formula; system; method; remark; electrons donated by the defect to the electrode (Bader); d(H–O), shortest bond of the H atom [angstrom]; QTAIM atomic charge of H [e]
H interstitial in a TiN(001)/amorphous Al2O3/TiN(001) stack containing 5.2 additional O per nm²; 4.4 Å from the outer electrode plane, interface 1, amorphous Al2O3 region, 8.6×10¹³ per cm²; HSE06; "one site in one model; includes another atom's leaving its site"; 0.48; 0.960; 0.60